Simulation summary

When YScZn10 (Pmmm, No. 47) is calculated with r²SCAN, the reflectance at 450 nm is 52 %, the reflectance at 550 nm is 53 %, the reflectance at 633 nm is 52 % and the reflectance at 650 nm is 52 %.